DFT results

1. Pd<sub>3</sub>MgH (space group Pm-3m): DFT (r2SCAN) Pd 4d PDOS at E<sub>F</sub> (states/eV/Pd atom) 0.65, H 1s PDOS at E<sub>F</sub> (states/eV/H atom) 0.10